First-principles data

## MnBi2Se4, freestanding sheet
LDA+U results
calculated band gap: 0.76 eV

## ZrSnS2Se2 in Pm
GGA-PBE results
remark: doubtful: it includes the strain energy of another functional's geometry
energy of formation: -0.84 eV per atom